interstitial H atom near the interface of Al$_{2}$O$_{3}$ with Al$_{0.25}$Ga$_{0.75}$N(0001), interface 2: amorphous Al$_{2}$O$_{3}$ on the (000$\bar{1}$) N-terminated face of Al$_{0.25}$Ga$_{0.75}$N, site 2.1 Å into the Al$_{2}$O$_{3}$, bonded to 1 O at q = +1, to 2 Al at q = -1 by DFT (r2SCAN) (remark: one site in one model; one charge is only metastable; the same calculation in HSE06 missed its lab check) => energy of the +1/0 transition level relative to the valence-band edge of Al$_{0.25}$Ga$_{0.75}$N 3.58 eV
monoclinic HfO2 (P21/c), Y on Hf's site next to Y on Hf's site, charge -1, spin 1/2, about C1 symmetry, nucleus: O with 3 Hf at 2.05 to 2.16 Å, 2.63 Å from the atom with the most spin by DD-PBE0 on HSE06 geometries (remark: a lower, rearranged state exists) => ¹⁷O A$_{iso}$ -16.3 MHz, ¹⁷O dipolar hyperfine coupling T (A∥ = a$_{iso}$ + 2T) -16.6 MHz, ¹⁷O C$_{Q}$ -1.75 MHz, spin-up minus spin-down electron count in the atom's Voronoi cell 0.098 electrons
the reaction Ir(acac)(CO)2* → Ir(acac)(CO)* + CO* on Ir(111) precovered with 5.6 NH per nm², 1.61 nm² cell, acac: acetylacetonate by harmonic transition-state theory on optB88-vdW//rev-vdW-DF2 (remark: the same calculation in rev-vdW-DF2 missed its lab check on clean surfaces' barriers; the layer has a lower arrangement that the search missed; the search may have missed a lower arrangement of the layer; may be too fast, as any rise to the separated fragments isn't counted) => log₁₀ of the forward rate constant k$_{f}$ (s⁻¹) at 200 °C 5.6, log₁₀ of the forward rate constant k$_{f}$ (s⁻¹) at 300 °C 6.9, log₁₀ of the forward rate constant k$_{f}$ (s⁻¹) at 400 °C 7.9, log10 of the probability of reaction per impinging gas molecule at 300 °C, provided the layer does not block it 0.0
reaction Sc(N(CH3)2)3* → Sc(CH3NCH2)(N(CH3)2)2* + H* on Al/Sc-terminated Al3Sc(111) precovered with 6.9 CH3 per nm², 2.03 nm² surface supercell by optB88-vdW//rev-vdW-DF2 (remark: the same calculation in rev-vdW-DF2 missed its lab check on clean surfaces' barriers; it binds differently on the clean surface) => change in transition-state energy from the clean surface, with both energies relative to the gas 1.95 eV
F on O's site in amorphous In-Ga-Zn oxide (In:Ga:Zn = 3:1:2), at an O site originally bonded to In at 2.08 Å, In at 2.16 Å, In at 2.20 Å, In at 2.28 Å by HSE06 (relaxed in HSE06) (remark: a learned potential made the glass; not checked against measurements; one site in one model) => Fermi level, counted upwards from the conduction band minimum, at which the ion takes two electrons and parts into a neutral O vacancy and a distant ion (charge +1) 0.43 eV
a-SiO$_{2}$ with free OH at 1.4 per nm², ligand transfer O* + SOBr2 → O-SOBr* + Br*, which hands Br to a top Si atom (originally bonded to 4 O), surface unit cell of 1.45 nm² by RPBE//r2SCAN+rVV10 (remark: not checked against measurements; one patch of a glass that a learned potential made; the site is in a strained three-membered ring; the surface is metastable, as it has a lower form) => adsorption energy of the unreacted molecule (negative = exothermic) 0.26 eV, reaction energy with the separated reactants as the zero of energy 0.28 eV
HCOOH* decomposition to COOH* and H* on the (0001) face of ruthenium carrying 2.5 acetylacetonate groups per square nanometer, 1.59 nm² cell, acac: acetylacetonate by rev-vdW-DF2 (remark: this method missed its lab check on clean surfaces' barriers; the saddle is mainly another motion than the bond's breaking) => E$_{a}$ from the adsorbed reactant 0.24 eV, E$_{TS}$ − E(separately adsorbed products) 1.01 eV
InGaZnO$_{4}$ (P2/m, No. 10), Ga vacancy next to a Zn antisite on the Ga site ($\mathrm{V_{Ga}}$–$\mathrm{Zn_{Ga}}$), cation-ordered structure, total magnetic moment 1 μB for q = -1 and 0 μB for q = -2 by HSE06 + one-dimensional multiphonon theory (remark: one charge is never the lowest (negative U); the spin is unsure; the pair isn't bound at some charges; one vibration describes it poorly; such values missed their lab check badly, and real capture can be far faster) => electron capture cross section by direct multiphonon emission at 300 K for the defect in charge state -1 2.7e-19 cm², electron capture cross section by direct multiphonon emission at 150 K for the defect in charge state -1 5.5e-21 cm², electron capture cross section by direct multiphonon emission at 450 K for the defect in charge state -1 1.3e-18 cm², electron trapping coefficient at 300 K via direct multiphonon emission, trap charge state -1 prior to capture 6.3e-12 cm³/s, local Arrhenius activation energy of the electron-capture cross-section σ$_{n}$ at about 300 K, trap charge -1 before capture 0.12 eV
host nitrogen atom close to the Si$_{3}$N$_{4}$/Si(001) interface, 2.0 Å into the amorphous Si3N4 from interface 2, total charge +1, reaction: H in a bond of the channel → H on the interface's N by r2SCAN + transition-state theory with a kT/h prefactor (remark: one path at one site in one model; not checked against measurements) => lg(k$_{f}$/s⁻¹), ZPE-corrected, at 125 °C -12.0, lg(k$_{f}$/s⁻¹), ZPE-corrected, at 400 °C -1.6, zero-point-corrected log10 of the reverse reaction rate in s⁻¹ at 125 °C -6.8, zero-point-corrected log10 of the reverse reaction rate in s⁻¹ at 400 °C 1.5
bismuth adatom on platinum (100) by r2SCAN+rVV10 (remark: this method missed its lab check on metal adatoms) => adsorption energy relative to the free atom (negative = bound) -5.525 eV
(0001) face of beta-Si$_{3}$N$_{4}$ carrying 6.0 NH$_{2}$ sites and 6.0 NH sites per nm², band of the C-C stretch of CH2 bonded to C and Ru (mixed with the umbrella of CH3 bonded to C; scissor of CH2 bonded to C and Ru; the higher in wavenumber of 2 such; one mode per cell) at the reacting site after the step Ru(dmbd)(CO)3 → Ru(dmbd)(CO)2* + CO (dmbd = 2,3-dimethylbutadiene), 1.5 nm² supercell by rev-vdW-DF2 (remark: not checked against measurements; the product may have lower forms) => I$_{IR}$ per cell (E ⊥ surface) 0.1 km/mol
amorphous AlOF, ligand transfer F* + HCOOH → HCOO* + HF, which hands HCOO to a top Al atom (originally bonded to 4 F and 2 O), 1.39 nm² cell by transition-state theory on RPBE//r2SCAN+rVV10 (remark: r2SCAN+rVV10 missed its lab check on barriers; a higher saddle may lie on the way; one site of one small amorphous model; other bonds change too; the barrier may be largely the molecule's release from another site; the products lie above the transition state; the starting site has a lower form) => log10(k/s⁻¹) from the adsorbed state at 150 °C -18.9, log10(k/s⁻¹) from the adsorbed state at 250 °C -12.8, log10(k/s⁻¹) from the adsorbed state at 350 °C -8.7